Computed values

| crystal | space group | theory | result |
|---|---|---|---|
| MnNiPd6 | P4/mmm | DFT-r2SCAN | distance to the convex hull 30 meV/atom; density of states at the Fermi level 0.88 per eV per atom; bare Sommerfeld coefficient 16.48 mJ/(mol K²) |
| Sr2Zn | C2/m | DFT-r2SCAN | density of states at the Fermi level 0.89 per eV per atom; bare Sommerfeld coefficient 6.27 mJ/(mol K²) |